Within BEEF-vdW, InNbO4 [P-1] (remark: doubtful: it includes the strain energy of another functional's geometry) is found to have an energy relative to the ordered P2/c structure of 76.18 meV/atom.
Lu3InO6 [#148] was studied in r²SCAN, where its volume per atom equals 13.9 Å3/atom.
VCrMnGe [F-43m] was studied in SCAN (remark: doubtful), where its volume per atom equals 12.2 Å3/atom.
Within HSE06+D3, Hf2Zr2S7Se [#156] (under uniaxial strain of -1% in the [0001] direction) is found to have a volume per atom of 23.1 Å3/atom.
Within r²SCAN50, Hg3HfSe2Br6 [P21/c] (+2.25% shear strain between [100] and [010]) is found to have a calculated minimum direct band gap of 5.705 eV.
Pb3SnMgTe5 [#160] (under uniaxial strain of -2% in the [11-20] direction) was studied in PET-OMAD-S (machine-learned potential), where its energy difference ΔE with respect to the unstrained lattice equals 1.456 meV/atom and its applied uniaxial stress (σ > 0 for tension) equals -0.733 GPa.
Within AM05, SiPb [#119] is found to have a calculated energy band gap of 0.00 eV.
AuVF6 [#148] (+3% strain along [0001], no Poisson relaxation) was studied in r²SCAN, where its calculated minimum direct band gap equals 0.820 eV.
Sc3Zr3MnSb2 [#189] (at a pressure of 3 GPa) was studied in vdW-DF2, where its calculated energy band gap equals 0.00 eV.
Within PBEsol+DMFT, CrCo5Cu2 [#139] is found to have a largest local d moment surviving at long times in the paramagnet of 0.763 μB, a maximum instantaneous local moment of a d shell of 2.283 μB and a quasiparticle mass renormalization of 2.226.
Within HSE06+D3, alpha-As2Te3 is found to have a shortest bond length from Te to its first coordination sphere of 2.624 Å and a longest Te bond length in the first coordination shell of 3.294 Å.
pyrochlore In2Si2O7 ((001)-plane biaxial strain: -1%) was studied in r²SCAN, where its calculated minimum direct band gap equals 3.240 eV.
Ba3Lu2Se6 [#139] was studied in r²SCAN, where its volume per atom equals 33.1 Å3/atom.
Within TPSS, NiCu5Sn2 [#25] (in the unit cell of AgCu5Sn2) is found to have an electronic density of states near the Fermi level (within about 0.2 eV) of 0.387 states/eV per atom.
Ba2GaAgO4 [#123] (in the unit cell of Ba2ScAgO4) was studied in HSE06, where its calculated energy band gap equals 2.24 eV.
SrCa4Bi2O2 [#25] was studied in LAK, where its volume per atom equals 25.9 Å3/atom.